rVV10 gives La4TeSe3At4 (Cm) a lowest zone-centre optic mode frequency (negative when imaginary) of 34.51 1/cm.